First-principles data

the reaction MoCp(CO)2(NO)* → Mo(cyclo[CCHCHCHCH])(CO)2(NO)* + H* on Mo(110) precovered with 9.1 CO per nm², 1.75 nm² cell
functional: RPBE//rev-vdW-DF2
remark: the barrier may be too high, as the path starts above the reactants' lowest state; the layer rearranges into a higher form than its reference, and a lower one may exist
E$_{TS}$(covered) − E$_{TS}$(clean), both relative to the gas phase: 3.16 eV

reaction Ru(CH2CHCHCH2)(PhEt)* → Ru(CH2CHCHCH2)* + PhEt* on Ru(10-15) precovered with 11.8 H per nm², 1.69 nm² cell, PhEt: ethylbenzene
functional: r2SCAN+rVV10//rev-vdW-DF2
remark: the same calculation in rev-vdW-DF2 missed its lab check on clean surfaces' barriers; the clean surface's value is doubtful
E$_{TS}$(covered) − E$_{TS}$(clean), both relative to the gas phase: 1.64 eV

reaction Rh(Me-amd)(CO)2* → Rh(CO)2* + Me-amd* on Rh(111) precovered with 10.2 Si per nm², 1.57 nm² cell, Me-amd: N,N'-dimethylacetamidinate
functional: rev-vdW-DF2
remark: this method missed its lab check on clean surfaces' barriers; the surface itself rearranges; it binds differently on the clean surface
E$_{TS}$(covered) − E$_{TS}$(clean), both relative to the gas phase: -0.08 eV

reaction Ti(CH3)Cl3* → Ti(CH2)Cl3* + H* on Al-terminated γ-TiAl(110) precovered with 8.8 Cl per nm², 1.37 nm² cell
functional: optB88-vdW//rev-vdW-DF2
remark: the same calculation in rev-vdW-DF2 missed its lab check on clean surfaces' barriers; the layer has a lower arrangement that the search missed; the surface itself rearranges; counts from the reactant's rearranged layer; the search may have missed a lower arrangement of the layer; may include a further rebuilding of the surface; the layer is metastable; it binds differently on the clean surface
E$_{TS}$(covered) − E$_{TS}$(clean), both relative to the gas phase: 1.75 eV

reaction Ir(hfac)(CO)2* → Ir(CO)2* + hfac* on Ir(211) precovered with 7.7 NH per nm², 1.82 nm² cell, hfac: hexafluoroacetylacetonate
functional: RPBE//rev-vdW-DF2
remark: the barrier may be far too high, as the path may not begin at the reactant's lowest pose; DFT didn't follow the whole path; it binds differently on the clean surface
E$_{TS}$(covered) − E$_{TS}$(clean), both relative to the gas phase: 2.47 eV

reaction Ru(C6H6)(chd)* → Ru(chd)* + C6H6* on Al-terminated RuAl(100) precovered with 22.3 Ru per nm², 1.61 nm² cell, chd: 1,3-cyclohexadiene
functional: rev-vdW-DF2
remark: this method missed its lab check on clean surfaces' barriers; the saddle has no imaginary mode on a rigid slab; the program warned about an electronic state; the search may have missed a lower arrangement of the layer; an earlier saddle may be higher; it binds differently on the clean surface; the clean surface's value is doubtful
E$_{TS}$(covered) − E$_{TS}$(clean), both relative to the gas phase: -7.60 eV

reaction Co(acac)3* → Co(CH3C(O)CHC(CH2)O)(acac)2* + H* on Si-terminated CoSi2(111) precovered with 5.4 Cl per nm², 1.49 nm² cell, acac: acetylacetonate
functional: RPBE//rev-vdW-DF2
E$_{TS}$(covered) − E$_{TS}$(clean), both relative to the gas phase: 0.60 eV

H transfer to the surface (SiH$_3$N(CH$_3$)$_2$* → SiH$_2$N(CH$_3$)$_2$* + H*) on the Si-terminated (112) slab of tetragonal WSi$_2$ with a preadsorbed F layer of 14.5 atoms nm⁻², 1.24 nm² cell
functional: RPBE//rev-vdW-DF2
remark: the layer has a lower arrangement that the search missed; the surface itself rearranges; the layer rearranges into a higher form than its reference, and a lower one may exist; may include a further rebuilding of the surface; it binds differently on the clean surface
E$_{TS}$(covered) − E$_{TS}$(clean), both relative to the gas phase: 2.01 eV